## orthorhombic NiGaSn in Cmce
DFT-r2SCAN results
bulk modulus: 110 GPa

## monoclinic GdIn$_{23}$As$_{8}$Se$_{24}$ in Cm
r²SCAN+rVV10 results
bulk modulus: 32 GPa

## Ti$_{2}$Cr$_{2}$AlC$_{3}$ MAX phase
DFT-r2SCAN results
bulk modulus: 183 GPa

## rhombohedral NdAlO$_{3}$
r²SCAN+U results
bulk modulus: 207 GPa

## Hf6PdAu in Pm-3
DFT-r2SCAN results
bulk modulus: 135 GPa

## hexagonal Ca$_{2}$La$_{3}$Si$_{3}$ in P6$_{3}$/mcm
DFT-PBEsol results
bulk modulus: 51 GPa

## orthorhombic KZr$_{8}$Ge$_{8}$Sb$_{4}$Te$_{4}$ in Cmmm
r²SCAN+rVV10 results
bulk modulus: 55 GPa

## Ca3Mg2As2Te2 in R-3m
r²SCAN+rVV10 results
bulk modulus: 49 GPa